Crystal & Space group & Method & max. atomic spin moment ms [μ_B] \\
\hline
Ba2ErPO6 & #225 & HSE06 hybrid DFT & 2.939 \\